compound; symmetry; case; theory; remark; result
hexagonal GaN; -; N-site P adjacent to Ga-site Ca; DFT-HSE06; Ca_Ga–P_N can rearrange into a lower defect; "total magnetic moment in charge state +1 0 Bohr magnetons; total magnetic moment in charge state 0 1 Bohr magnetons; total magnetic moment in charge state -1 0 Bohr magnetons"
Mn2ZnTe4; Fd-3m, no. 227; -; r2SCAN+rVV10; -; DOS at the Fermi level (SOC included) 0.40 per eV per atom
monoclinic SiAs; C2/m, no. 12; As-site Te, 4i site, fractional coordinates 0.04, 0, 0.32, growth regime where this defect forms most readily; r2SCAN+rVV10 with HSE06 band edges; -; "defect formation energy ΔHD,q (q = +1, EF = EV) 0.05 eV; defect formation energy ΔHD,q (q = -1, EF = EV) 2.43 eV"
Au2ZnF8(001) surface; P21/c, no. 14; terminated by F over F and Au, from the bulk band edges; DFT-r2SCAN; -; electron affinity (EA) 6.95 eV